Computed values

compound & symmetry & case & theory & remark & result \\
\hline
HfZrTiPdNi3As4 & P1 & neutral Ni vacancy (4-fold site), 33-atom cell, from the pure elements & LDA & doubtful: it includes the strain energy of another functional's geometry & formation enthalpy 1.26 eV \\
GaAl4PAs4 & Cm & (010) surface, 8.0 Å film & HISS & - & calculated bandgap 2.18 eV \\
Bi$_4$Rh$_2$Mg(10-11) slab & R-3m & 7.7 Å film & HISS & - & WF 4.36 eV \\
VTi$_2$Ge$_6$ & C222 & - & MS-PBEl & - & near-Fermi-level density of states (DOS, window half-width ≈ 0.2 eV) 0.377 states/eV per atom \\